According to r²SCAN, Ni6MoMg (P4/mmm) has a number of electrons in occupied 4d states per Mo atom of 5.4, an occupied Mo 4d band center relative to the Fermi level of -3.92 eV, a number of electrons in occupied 3d states per Ni atom of 8.9 and an occupied Ni 3d band center relative to the Fermi level of -2.24 eV.
According to r2SCAN+U, Ce2SF4 (R-3m) has a number of electrons in occupied 5d states per Ce atom of 1.1, a normalized first moment of the occupied Ce 5d projected density of states about the VBM of -5.11 eV, a number of electrons in occupied 4f states per Ce atom of 1.2, a normalized first moment of the occupied Ce 4f projected density of states about the VBM of -0.19 eV, a number of electrons in occupied 3p states per S atom of 4.8 and a normalized first moment of the occupied S 3p projected density of states about the VBM of -1.94 eV.
According to r²SCAN, HfCuAs2 (P4/nmm) has a number of electrons in occupied 5d states per Hf atom of 3.1, an occupied Hf 5d band center relative to the Fermi level of -4.00 eV, a number of electrons in occupied 3d states per Cu atom of 9.7, an occupied Cu 3d band center relative to the Fermi level of -3.90 eV, a number of electrons in occupied 4s states per As atom of 1.6 and an occupied As 4s band center relative to the Fermi level of -12.25 eV.
At the r2SCAN+U+rVV10 level, W2CoCl10 (Cc) shows a number of electrons in occupied 3d states per Co atom of 7.2, a normalized first moment of the occupied Co 3d projected density of states about the VBM of -3.59 eV, a number of electrons in occupied 5d states per W atom of 4.3, a number of electrons in occupied 3p states per Cl atom of 5.4 and a normalized first moment of the occupied Cl 3p projected density of states about the VBM of -3.21 eV.